Simulation summary

Calculations on the Ni$_{\mathrm{i}}$ defect in Zr$_{4}$CN$_{3}$ (space group R$\bar{3}$m, No. 166) with DFT-r2SCAN yield a binding energy of one added Ni atom of -4.58 eV, a volume that one added Ni atom takes up of 13.6 Å³ and a change of the cell's net moment with one Ni atom added of 0.00 μB.